Calculated properties

Compound & Space group & Case & Functional & Remark & Result & observed \\
\hline
rhombohedral CoRh3Sb4S4 & No. 146 & - & rSCAN & - & hole effective mass mh* harmonically averaged over directions 0.429 m_0 & - \\
rhombohedral In2PAs & No. 166 & - & r²SCAN & - & hole effective mass mh* harmonically averaged over directions 0.104 m_0; shear modulus (VRH average) 30.90 GPa; VRH Young's modulus 78.36 GPa; C11 99.12 GPa; C12 35.40 GPa & - \\
monoclinic C6H4Br2O2Se & No. 7 & under 2 GPa & rVV10 & doubtful: two programs disagree under rVV10 & hole effective mass mh* harmonically averaged over directions 4.119 m_0 & - \\
open-framework elemental silicon (Si24) & - & uniaxially strained by +1.6% along [001] & GLLB-SC & - & hole effective mass mh* harmonically averaged over directions 0.314 m_0 & unstrained Si (Fd-3m): hole mass 0.49 m_e (300 K) \\